Computed values

monoclinic AgCuBr4 (C2/c) by r²SCAN+rVV10 -> CB effective mass mn* within the layers 0.85 m_e, n-type DOS effective mass 3.8 m_e, effective density of states at the conduction band edge at 300 K 1.8e+20 cm^-3, energy separation to the next conduction band of the same spin 0.00 eV, effective mass (holes) 1.0 m_e, hole effective mass parallel to the layers 1.0 m_e